Computed values

Within DD-PBE0 on HSE06 geometries, the complex formed by As substituting for N and Fe substituting for Ga in wurtzite GaN (charge 0, spin 5/2, about C3v symmetry, nucleus: Ga with 4 N at 1.94 to 1.96 Å, 3.22 Å from the atom with the most spin, mean of 6 alike) (remark: the isotropic part lacks core polarization) is found to have a ⁶⁹Ga isotropic hyperfine coupling of 8.24 MHz and a ⁶⁹Ga anisotropic hyperfine parameter b (A∥ = a + 2b) of 1.01 MHz. The complex formed by Hf substituting for Ga and the O self-interstitial in beta-Ga2O3 (space group C2/m, #12) (charge 0, spin 1/2, on the Ga site with 6 O at a mean 2.00 Å, about C1 symmetry, nucleus: Ga with 4 O at 1.83 to 1.89 Å, 2.37 Å from the atom with the most spin) was studied in HSE06 (remark: this charge is never the stable one; the isotropic part lacks core polarization), where its ⁶⁹Ga isotropic hyperfine coupling equals -42.4 MHz and its ⁶⁹Ga anisotropic hyperfine parameter b (A∥ = a + 2b) equals -1.17 MHz.